Computed values

According to transition-state theory on r²SCAN+rVV10 (no better than guessing on published processes), the initial uptake of Mo(CO)6 after the inhibitor benzenethiol (100 Pa; a layer with a one-molecule gap in each cell wherever it stays) on bare W(110) vs. amorphous Si₃N₄ (4.3 nm⁻² NH₂, 4.3 nm⁻² NH) (at 10 Pa precursor) (remark: this method missed its lab check on sticking probabilities; first steps on ideal surfaces, not a film's selectivity; one patch of a glass that a learned potential made; the slab has a lower form; this approach missed its lab check on selectivity; uptake on W(110) may be too high) has a log10 of the uptake rate on W(110) over that on Si3N4 (150 °C) of 11.8, a log10 of the uptake rate on W(110) over that on Si3N4 (250 °C) of 10.3 and a log10 of the uptake rate on W(110) over that on Si3N4 (350 °C) of 9.3.